DFT results

beta-Al2TiO5 [Cmcm] by HSE06 -> HSE06 Fermi surface complexity factor for electrons 1, m_e* (HSE06, lightest direction) 1.66 m₀, largest principal electron effective mass (HSE06) 4.09 m₀, min[E_CB2(k) − E_CB1(k)] for k near the CBM (HSE06) 0.07 eV, assured Fermi surface complexity factor for electrons from HSE06 1, assured electron density-of-states effective mass (HSE06) 2.75 m₀
Ba₂GeSb₄S₁₀ [P4₂/mbc] by r2SCAN+rVV10 -> net magnetic moment μ 0.0 μ_B/atom
Ba2Sn3O8 [C2/m] by r2SCAN -> density ρ 5.98 g/cc, energy above the convex hull of competing phases 46 meV atom⁻¹, E_coh 5.09 eV per atom
Sn₃SiO₈ [P3₂21] by r2SCAN -> mean atomic volume 16 Å³ per atom
CaMg15Cd8Te8Se16 [P1], (-111) surface by r2SCAN -> surface energy γ 0.4 J m⁻²
RuIn₂ [P4/mmm] by r2SCAN -> bulk modulus B_0 116 GPa
HgHfS₂ [P2/m], (0001) facet by r2SCAN+rVV10 -> surface energy γ 0.2 J m⁻²
Zr4GaN2 [Cmcm] by r2SCAN -> bulk modulus B_0 176 GPa